{"formula": "gas-phase protonolysis TS for HfCl₂I₂ + HI → HfClI₃ + HCl", "case": "singlet path", "xc": "ωB97X-D3(BJ)", "length of the breaking Hf–Cl bond [Å]": 2.53, "Mayer bond order (MBO) of the Hf–Cl bond being broken": 0.68, "length of the breaking H–I bond [Å]": 1.83, "Mayer bond order (MBO) of the H–I bond being broken": 0.54, "d(Hf–I) of the forming bond [Å]": 2.93, "Hf–I Mayer bond order (forming bond)": 0.59}
{"formula": "the gas-phase silylation HfCl4 + Si2Cl6 → Hf(SiCl3)Cl3 + SiCl4", "xc": "ωB97X-D3(BJ)", "bond length r(Hf–Cl) (reactant 1, reacting bond) [Å]": 2.31, "Hf-Cl Mayer BO (reacting bond, reactant 1)": 1.17, "Hirshfeld charge of Hf in the first reactant [e]": 0.66, "length of the reacting Si–Si bond in the second reactant [Å]": 2.31, "Si-Si Mayer bond order (reacting bond, second reactant)": 0.90, "Hirshfeld atomic charge of Si at the reaction center in reactant 2 [e]": 0.24}